| formula | symmetry | case | method | result |
|---|---|---|---|---|
| TiGa3 | - | (100) film, about 8 Å thick, with Al for the outermost Ga | PBEsol | DOS within ~0.2 eV of E_F 0.738 states/eV per atom |
| tetragonal CsO2 | - | - | optB86b-vdW | DOS within ~0.2 eV of E_F 2.234 states/eV per atom; avg. Fermi velocity v_F 0.846 10⁵ m/s |
| WMo6 | C2/m | (001) surface, 15.7 Å film | RPBE | DOS within ~0.2 eV of E_F 0.785 states/eV per atom |
| ZrSeTe | P3m1 | nanosheet, 1 layer | r2SCAN | DOS within ~0.2 eV of E_F 0.181 states/eV per atom |